First-principles data

Crystal  Space group  Case  Method  Remark  Smallest-magnitude principal value of the ⁶⁹Ga hyperfine tensor [MHz]  Intermediate-magnitude principal value of the ⁶⁹Ga hyperfine tensor [MHz]  ⁶⁹Ga A-tensor eigenvalue of largest magnitude [MHz]
wurtzite GaN  P63mc  Zn on Ga's site next to a vacancy of N, charge +1, spin 1/2, about Cs symmetry, nucleus: Ga with 4 N at 1.93 to 1.99 Å, 6.24 Å from the atom with the most spin  HSE06  this charge is never the stable one; rough, as it's sensitive to the k-mesh; the isotropic part lacks core polarization  21.9  22.1  25.5